DFT results

monoclinic VNi2Pb in P21/m by r2SCAN => near-Fermi-level density of states (DOS, window half-width ≈ 0.2 eV) 0.891 states/eV per atom
tetragonal Gd2Pt5Si2 in P4/mmm by SevenNet-0 (machine-learned potential) => stiffness matrix element C44 40.32 GPa, Poisson's ratio (Hill) 0.392, longitudinal acoustic velocity (polycrystalline average) 3.878 km/s, v_t (polycrystal) 1.634 km/s, Debye temperature derived from elastic moduli 211.6 K
tetragonal ScAuIn5 in P4/mmm by HSE06 => computed band gap 0.0 eV
orthorhombic NOCl in Pnma by PBEsol+D3(BJ) => computed smallest direct gap 1.610 eV
tetragonal K2HgSiTe4 in I-42m, +1.5% uniaxial strain along [001], other dimensions held by PBE0 => computed band gap 2.3 eV
CoSn2 in I4/mcm, +3% uniaxial strain along [100], other dimensions held by r2SCAN => near-Fermi-level density of states (DOS, window half-width ≈ 0.2 eV) 0.459 states/eV per atom, elastic strain energy 10.68 meV atom⁻¹, tension-positive uniaxial stress 6.201 GPa
orthorhombic Pb4SSe2Te in Cmme by r2SCAN (remark: doubtful) => extinction coefficient κ (λ = 589 nm) 1.812
cubic TaS2 in Pa-3 by LDA (VWN) => near-Fermi-level density of states (DOS, window half-width ≈ 0.4 eV) 0.883 states/eV per atom